First-principles data

Crystal & Symmetry & Method & Formation energy per atom [eV/atom] \\
\hline
Hg2ZnCl4 & Pnma & r²SCAN+rVV10 & -0.9 \\
Y2PtSe2 & R-3m & r²SCAN+rVV10 & -1.5 \\
YThRu4 & F-43m & DFT-r2SCAN & -0.3 \\
Hf7Sn3B8 & P-6m2 & DFT-r2SCAN & -0.8 \\
CaICl3 & Cm & r²SCAN+rVV10 & -1.7 \\
MgAl2Te2S2 & R-3m & r²SCAN+rVV10 & -1.0 \\
PdAgPb2Bi2 & F222 & DFT-r2SCAN & 0.0 \\
SrMg4Sn3 & P4/mmm & DFT-r2SCAN & -0.4 \\
Pd2ZnH2 & I4/mmm & DFT-r2SCAN & -0.1 \\
Cs2MgSiCl6 & Fm-3m & r²SCAN+rVV10 & -1.9 \\
Ca3CCl & Pm-3m & DFT-r2SCAN & -0.5 \\
HgIn2Se4 & I-4 & r²SCAN+rVV10 & -0.6 \\
LiBH3 & C2/c & DFT-r2SCAN & -0.4 \\
Pa2C2O & P-3m1 & DFT-r2SCAN & -1.3 \\
NbSCl & P-3m1 & vdW-DF-cx & -1.3 \\
iron monohydride & F-43m & DFT-r2SCAN & 0.1 \\